First-principles data

Formula  Symmetry  Case  Theory  Calculated energy gap [eV]
Al₂GaInP₂Sb₂  Cm  (010) surface plane, thickness t = 6.2 Å  PBEsol+D3(BJ)  0.62